Calculated properties

MoGeSi in I4mm, +3% (001) biaxial strain | DFT-LDA | atomic volume 14.5 A^3/atom
Ga$_{4}$PAs$_{3}$ in Pmm2 | GGA-PBEsol | a-axis length 3.966 Å | b lattice parameter 7.933 Å | c-axis lattice parameter 5.591 Å | mass per unit volume 5.047 g/cm^3 | average nearest-neighbor distance 2.405 Å
ScTaCl$_{8}$ in P2, +2% (001) biaxial strain | PBE+D3(BJ) (remark: doubtful) | b lattice parameter 7.439 Å | c-axis lattice parameter 6.230 Å
AgCuMg$_{2}$ in P4/mmm | GGA-PBE | electronic DOS in a window of about ±0.2 eV centered on the Fermi energy 0.294 states/eV per atom | average v$_{F}$ 11.17 10⁵ m/s
Y$_{2}$InP$_{3}$ in P-6m2 | GGA-PBEsol | a-axis length 3.900 Å | c-axis lattice parameter 10.02 Å | mass per unit volume 4.851 g/cm^3 | average nearest-neighbor distance 2.794 Å
WMo$_{3}$S$_{7}$Se in P3m1, -4.5% axial strain along [1-100] at fixed cross-section | GFN1-xTB (tight binding) (remark: doubtful: it relaxed to a cell whose proportions differ from the given one's by over 8%) | ΔE vs. the undeformed cell 20.11 meV per atom | σ (uniaxial, tension positive) -8.518 GPa
platinum diselenide (PtSe$_{2}$), 2D slab | r²SCAN (remark: without LO-TO splitting) | highest-frequency Γ mode without LO–TO splitting 232 cm⁻¹
Mg$_{4}$SSe$_{2}$Te in P3m1 | GGA-PBEsol | atomic volume 26.8 A^3/atom
SnGeIn$_{2}$Te$_{5}$ in R3m | optB88-vdW | enthalpy of formation -0.24 eV/atom
In$_{2}$SeS in P-3m1, +1% (0001) biaxial strain | PBEsol+D3(BJ) | atomic volume 26.7 A^3/atom
CuSnO$_{2}$ in P4/nmm | GGA-PBE | electronic DOS in a window of about ±0.2 eV centered on the Fermi energy 0.380 states/eV per atom
Ca$_{4}$GeN$_{4}$ in P2$_{1}$/c, +3% (010) biaxial strain | DFT-LDA | calculated direct band gap 1.373 eV